| crystal | method | remark | result |
|---|---|---|---|
| trigonal CaZn2As2(0001) grown on trigonal MgI2(0001) | r2SCAN+rVV10 | - | work of separation 0.296 J/m²; shortest distance across 3.19 Å; interface dipole 0.999 eV |
| film of Pd(111) on ZrSiO4(100) | r2SCAN+rVV10 | this method failed a lab check: a work of adhesion's change between two substrates | work of separation 1.01 J/m²; work of adhesion (at most twice the metal's surface energy) 1.01 J/m²; contact angle 118 degrees |
| hexagonal LaZn5(0001) grown on ilmenite-type CaSnO3(0001) | r2SCAN+rVV10 | this method failed a lab check: work of separation | work of separation 1.15 J/m² |
| tetragonal ZnP2(001) grown on rhombohedral IrF3(10-14) | r2SCAN+rVV10 | - | work of separation 2.22 J/m²; shortest distance across 1.91 Å; interface dipole -2.44 eV |
| cubic SrCl2(110) grown on rhombohedral RbErS2(10-14) | r2SCAN+rVV10 | - | work of separation 0.425 J/m²; shortest distance across 2.89 Å; interface dipole -0.0102 eV |
| hexagonal Pt2Ge(10-10) grown on bcc W(110) | r2SCAN+rVV10 | - | work of separation 4.76 J/m²; shortest distance across 2.56 Å; contact potential 0.182 eV |
| TaN(10-10) (P-6m2) grown on tetragonal ZnSiAs2(101) | r2SCAN+rVV10 | this method failed a lab check: work of separation | work of separation 0.479 J/m² |
| Pm-3m YZn(100) on Fm-3m Co(100), fit 3 | r2SCAN+rVV10 | - | work of separation 3.64 J/m²; shortest distance across 2.42 Å; contact potential -0.194 eV |
| Fm-3m Ba2MgWO6(100) on Pm-3m SrTiO3(100) | r2SCAN+rVV10 | - | work of separation 2.79 J/m²; shortest distance across 1.87 Å; interface dipole -2.80 eV |
| cubic LaAlO3(110) grown on rhombohedral CsICl2(01-12) | r2SCAN+rVV10 | - | work of separation 0.517 J/m²; shortest distance across 2.06 Å; interface dipole 0.254 eV |
| C15 PrMg2(111) grown on fcc Cu(111), coincidence cell 4 | r2SCAN+rVV10 | - | work of separation 2.54 J/m²; shortest distance across 2.52 Å; contact potential -1.62 eV |
| trigonal CaI2(0001) grown on hexagonal PbI2(0001) [4H polytype] | r2SCAN+rVV10 | - | work of separation 0.176 J/m²; shortest distance across 4.22 Å; interface dipole -0.0875 eV |
| I4/mmm HfH2(101) on P4/mbm Mo3B2(100) | r2SCAN+rVV10 | - | work of separation 4.14 J/m²; shortest distance across 1.81 Å; contact potential -0.818 eV |
| cubic Xe(111) grown on β-BaB2O4(11-20) | r2SCAN+rVV10 | - | work of separation 0.221 J/m²; shortest distance across 3.27 Å; interface dipole 0.0751 eV |
| P-6m2 TaN(10-10) on Ccce AuSn4(010) | r2SCAN+rVV10 | - | work of separation 0.978 J/m²; shortest distance across 2.29 Å; contact potential 1.07 eV |
| Pbca ZnAs(010) on Pbam PbZrO3(011), fit 2 | r2SCAN+rVV10 | - | work of separation 1.04 J/m²; shortest distance across 1.92 Å; interface dipole 0.851 eV |